r²SCAN predicts that intermetallic Ti2Ir2In (space group No. 127) has a nearest neighbours (Ti–Ir) of 2.64 Å and a nearest neighbours (Ir–In) of 2.91 Å.

r2SCAN+U predicts that the barium cobalt neptunium oxide BaCoNpO6 (space group No. 149) has a nearest neighbours (Co–O) of 1.92 Å, a nearest neighbours (Np–O) of 2.01 Å and a nearest neighbours (Ba–O) of 2.68 Å.

r2SCAN+rVV10 gives C7H7Cl2CuN7 (space group No. 2) a nearest neighbours (C–H) of 1.08 Å, a nearest neighbours (N–N) of 1.13 Å, a nearest neighbours (C–N) of 1.34 Å, a nearest neighbours (Cu–N) of 1.95 Å and a nearest neighbours (Cu–Cl) of 2.20 Å.

r²SCAN predicts that intermetallic Au2Sn (space group No. 62) has a nearest neighbours (Au–Sn) of 2.79 Å and a nearest neighbours (Au–Au) of 2.84 Å.

r²SCAN predicts that intermetallic Y2Zr3Rh2 (space group No. 12) has a nearest neighbours (Zr–Rh) of 2.65 Å and a nearest neighbours (Y–Rh) of 3.09 Å.

r²SCAN predicts that Sc5AuZn4 (space group P4/mmm) has a nearest neighbours (Sc–Zn) of 2.86 Å and a nearest neighbours (Sc–Au) of 2.91 Å.

r²SCAN predicts that dysprosium oxysulfide (Dy2O2S) (space group No. 164) has a nearest neighbours (Dy–O) of 2.26 Å and a nearest neighbours (Dy–S) of 2.87 Å.

r²SCAN predicts that Hf3Cu2Au (space group P4mm) has a nearest neighbours (Cu–Au) of 2.73 Å and a nearest neighbours (Hf–Cu) of 2.78 Å.

r²SCAN predicts that CaAuGa6 (space group P4/mmm) has a nearest neighbours (Ga–Ga) of 2.43 Å, a nearest neighbours (Au–Ga) of 2.63 Å and a nearest neighbours (Ca–Ga) of 3.34 Å.

r²SCAN gives intermetallic Ca3Ag3Zn2 (space group No. 63) a nearest neighbours (Ag–Zn) of 2.61 Å, a nearest neighbours (Ca–Zn) of 3.15 Å and a nearest neighbours (Ca–Ag) of 3.16 Å.

r²SCAN predicts that intermetallic SrNiRh2Ga4 (space group No. 166) has a nearest neighbours (Ni–Ga) of 2.51 Å, a nearest neighbours (Rh–Ga) of 2.53 Å and a nearest neighbours (Sr–Ga) of 3.21 Å.

r²SCAN gives Hf4Ni2SbP (space group Pm) a nearest neighbours (Ni–P) of 2.33 Å, a nearest neighbours (Ni–Sb) of 2.50 Å, a nearest neighbours (Hf–Ni) of 2.56 Å and a nearest neighbours (Hf–P) of 2.69 Å.

r2SCAN+U gives the potassium cobalt technetium oxide KCoTc2O8 (space group No. 147) a nearest neighbours (Tc–O) of 1.72 Å, a nearest neighbours (Co–O) of 2.04 Å and a nearest neighbours (K–O) of 2.97 Å.

r²SCAN gives Ni6RhZn (space group P4/mmm) a nearest neighbours (Ni–Ni) of 2.50 Å, a nearest neighbours (Ni–Zn) of 2.50 Å and a nearest neighbours (Ni–Rh) of 2.52 Å.

r²SCAN gives CaRhAsF (space group P4/nmm) a nearest neighbours (Ca–F) of 2.36 Å and a nearest neighbours (Rh–As) of 2.44 Å.

r²SCAN gives CsLi6IrO6 (space group R-3m) a nearest neighbours (Li–O) of 1.93 Å, a nearest neighbours (Ir–O) of 2.01 Å and a nearest neighbours (Cs–Li) of 3.00 Å.

r²SCAN gives the calcium zirconium iridium oxide CaZr2IrO8 (space group No. 65) a nearest neighbours (Ir–O) of 1.91 Å, a nearest neighbours (Zr–O) of 2.03 Å and a nearest neighbours (Ca–O) of 2.19 Å.

r²SCAN predicts that Mg2NiIrGe2 (space group Ibam) has a nearest neighbours (Ni–Ge) of 2.43 Å, a nearest neighbours (Ir–Ge) of 2.51 Å and a nearest neighbours (Mg–Ge) of 2.75 Å.

r²SCAN gives intermetallic MnCo2Pt8 (space group No. 12) a nearest neighbours (Co–Pt) of 2.65 Å and a nearest neighbours (Mn–Pt) of 2.72 Å.

r2SCAN+rVV10 gives KS8Sb5 (space group No. 7) a nearest neighbours (Sb–S) of 2.41 Å and a nearest neighbours (K–S) of 3.14 Å.

r2SCAN+U predicts that CrFHO (space group No. 19) has a nearest neighbours (O–H) of 0.98 Å, a nearest neighbours (H–F) of 1.67 Å and a nearest neighbours (Cr–F) of 1.98 Å.

r2SCAN+U gives CsPu3F9 (space group P-6m2) a nearest neighbours (Pu–F) of 2.29 Å and a nearest neighbours (Cs–F) of 3.36 Å.

r2SCAN+rVV10 predicts that Sr2ScBi2 (space group Ibam) has a nearest neighbours (Sc–Bi) of 2.95 Å and a nearest neighbours (Sr–Bi) of 3.37 Å.

r²SCAN gives Ca2IrAuN (space group P4/mmm) a nearest neighbours (Ir–N) of 1.88 Å, a nearest neighbours (Ca–N) of 2.52 Å and a nearest neighbours (Ca–Au) of 3.14 Å.